DFT results

| crystal | symmetry | observed | theory | formation energy from the elements [eV atom⁻¹] |
|---|---|---|---|---|
| CuGaGeS4 | I-4 | - | HSEsol | -0.60 |
| MnRhGe | Pnma | - | PBE | -0.33 |
| 2H-niobium(IV) sulfide | - | NbS2 (phase not stated): formation enthalpy -356 kJ/mol (298.15 K) | r2SCAN+D4 | -1.24 |
| Cu2Al3AsSe4 | I-4m2 | - | PBEsol | -0.55 |